First-principles data

We ran scattering in proportion to the density of states in PBEsol with spin-orbit coupling on ThOTe (P4/nmm) (temperature: 600, doping: 20) and found that its thermoelectric power for 10²⁰ electrons/cm³ at 600 K assuming a relaxation time inversely proportional to the density of states is -72 μV/K and its Seebeck coefficient at 600 K and a hole concentration of 10²⁰ cm⁻³ (scattering rate proportional to the DOS) is 54 μV/K.
When PbTe (P63/mmc) (temperature: 600, bands: hse06, doping: 20) is calculated with Boltzmann transport with scattering in proportion to the density of states (r²SCAN's bands fitted to HSE06's, with spin-orbit coupling), the thermoelectric power for 10²⁰ electrons/cm³ at 600 K assuming a relaxation time inversely proportional to the density of states is -2 μV/K and the Seebeck coefficient at 600 K and a hole concentration of 10²⁰ cm⁻³ (scattering rate proportional to the DOS) is -53 μV/K.
We ran scattering in proportion to the density of states in r²SCAN on Cu2ZnSiTe4 (I-4) (temperature: 600, doping: 20) and found that its thermoelectric power for 10²⁰ electrons/cm³ at 600 K assuming a relaxation time inversely proportional to the density of states is -62 μV/K and its Seebeck coefficient at 600 K and a hole concentration of 10²⁰ cm⁻³ (scattering rate proportional to the DOS) is 178 μV/K.
When Hg3O (C2/c) (temperature: 600, doping: 20) is calculated with scattering in proportion to the density of states in r²SCAN with spin-orbit coupling, the thermoelectric power for 10²⁰ electrons/cm³ at 600 K assuming a relaxation time inversely proportional to the density of states is -170 μV/K and the Seebeck coefficient at 600 K and a hole concentration of 10²⁰ cm⁻³ (scattering rate proportional to the DOS) is 152 μV/K.